1. β-Si3N4(10-10) with 4.5 NH2 and 4.5 NH per nm², O atom (bonded to Si of the surface; accepting 2 H bonds from N) of reacted O2 (split into O (on Si) and H2NO (with NH2 from the slab, with no bond to the surface)), coverage 0.76 per nm²: r2SCAN on r2SCAN+rVV10 geometries (remark: other products may be lower) ground-state QTAIM charge of O -1.19 e
2. A-type lanthanum oxide, Vac<sub>La</sub>–Y<sub>La</sub> pair, charge state -3: r2SCAN avg. Bader charge (2 O sites, 3.8 Å from defect center) -1.42 e, avg. Bader charge (2 O sites, 4.0 Å from defect center) -1.42 e, Bader effective charge of an individual O atom at a distance of 4.4 Å from the defect center -1.46 e, Bader effective charge of an individual O atom at a distance of 4.9 Å from the defect center -1.42 e, Bader effective charge of an individual O atom at a distance of 5.2 Å from the defect center -1.37 e, Bader effective charge of an individual La atom at a distance of 6.1 Å from the defect center 2.07 e
3. GaAs(110) surface with every topmost Ga capped by one OH and every topmost As by one H, surface O atom (bonded to Ga, and to W of the adsorbate; 0.1 Å below the adsorbate-free surface's top heavy atom) beside the adsorbed product of the step O-H* + WF6 → O-WF5* + HF, at a coverage of 0.74/nm²: r2SCAN on r2SCAN+rVV10 geometries (remark: the surface is metastable, as it has a lower form; the product may have lower forms; less sure, as electrons probably drifted into a level that the hole pulls down) q<sub>Bader</sub>(O) with the core hole (hole charge included) -0.69 e
4. monoclinic gallium oxide, Zn<sub>Ga</sub>–Hf<sub>Ga</sub> pair, charge 0, on the Ga site with 6 O at 1.94 to 2.07 Å, atom: O with 1 Ga at 1.83 Å, 1 Hf at 1.97 Å and 1 Zn at 2.09 Å, 2.0 Å from the defect: r2SCAN O Bader charge q (ground state) -1.29 e, Bader charge difference Δq of O (defective minus pristine crystal) 0.01 e
5. hydroxylated alpha-phase Al<sub>2</sub>O<sub>3</sub> (0001) with 15.3 × 10¹⁴ bridging OH groups per cm², O atom (in CH3AlClO3; bonded to H and O; accepting an H bond from O, donating an H bond to Cl) of the adsorbed product of the step O-AlMeCl* + O3 → O-AlCl(CH2-OOOH)* (earlier: AlMe2Cl monomer binds at O-H and loses Me as CH4), at a coverage of 0.73/nm²: r2SCAN on r2SCAN+rVV10 geometries (remark: the product may have lower forms; less sure, as electrons probably drifted into a level that the hole pulls down) q<sub>Bader</sub>(O) with the core hole (hole charge included) -0.50 e, core-hole-induced increase in the adsorbate's Bader electron count (overestimates CT) 0.12
6. cubic yttrium oxide [Ia-3, No. 206], N<sub>O</sub>–Ge<sub>Y</sub> pair, charge state 0, at the Y site coordinated by 6 O at 2.25–2.33 Å: r2SCAN Bader effective charge of an individual O atom at a distance of 5.0 Å from the defect center -1.46 e
7. tetragonal Ta<sub>4</sub>N<sub>5</sub> (tantalum nitride) [I4/m, No. 87], migration of the O interstitial, rate-limiting saddle point for migration along [001], 1 N around O, N host atoms displaced from ideal positions: r2SCAN Bader charge on O -0.89 e, V<sub>Bader</sub>(O) 9.1 Å3
8. clean (110) surface of In<sub>0.5</sub>Ga<sub>0.5</sub>As, O atom (bonded to H and O, and to Ga of the surface) of intact adsorbed H2O2, at a coverage of 0.69/nm²: r2SCAN on r2SCAN+rVV10 geometries (remark: the alloy is an ordered stand-in; at best metastable, as a reacted form is lower; less sure, as electrons probably drifted into a level that the hole pulls down) q<sub>Bader</sub>(O) with the core hole (hole charge included) -0.53 e, core-hole-induced increase in the adsorbate's Bader electron count (overestimates CT) 0.57
9. HfO<sub>2</sub>(-111) (monoclinic, hydroxylated, 2.3 terminal OH nm⁻² + 2.3 bridging OH nm⁻²), surface O atom (bonded to 3 Hf, and to N of the adsorbate; 1.2 Å below the adsorbate-free surface's top heavy atom) beside intact adsorbed NH, at a coverage of 0.76/nm²: r2SCAN on r2SCAN+rVV10 geometries ground-state QTAIM charge of O -0.95 e, q<sub>Bader</sub>(O) with the core hole (hole charge included) -0.57 e
10. α-cristobalite SiO<sub>2</sub>(101) surface with 4.9 single silanol groups per nm², surface O atom (bonded to Si, and to Cr of the adsorbate; 0.4 Å below the adsorbate-free surface's top heavy atom) beside the adsorbed product of the step O-H* + CrO2Cl2 → O-CrO2Cl* + HCl, at a coverage of 0.61/nm²: r2SCAN on r2SCAN+rVV10 geometries (remark: the product may have lower forms) ground-state QTAIM charge of O -1.24 e
11. cubic scandium oxide [Ia-3, No. 206], Vac<sub>O</sub>–Zr<sub>Sc</sub> pair, charge state +1, at the Sc site coordinated by 6 O at 2.08–2.16 Å: r2SCAN Bader effective charge of an individual O atom at a distance of 3.2 Å from the defect center -1.40 e, Bader effective charge of an individual O atom at a distance of 3.3 Å from the defect center -1.40 e, Bader effective charge of an individual Sc atom at a distance of 3.3 Å from the defect center 2.07 e, Bader effective charge of an individual O atom at a distance of 3.5 Å from the defect center -1.39 e, Bader effective charge of an individual Sc atom at a distance of 3.6 Å from the defect center 2.07 e, Bader effective charge of an individual Sc atom at a distance of 3.7 Å from the defect center 2.08 e
12. clean Ge(100)-p(2×2) surface with asymmetric dimers, O atom (in OH; bonded to H, and to Ge of the surface) of the adsorbed product of the step H2O → OH* + H* (H2O dissociates at a bond to H), at a coverage of 0.78/nm²: r2SCAN on r2SCAN+rVV10 geometries (remark: the product may have lower forms) ground-state QTAIM charge of O -1.22 e, q<sub>Bader</sub>(O) with the core hole (hole charge included) -0.78 e, core-hole-induced increase in the adsorbate's Bader electron count (overestimates CT) 0.34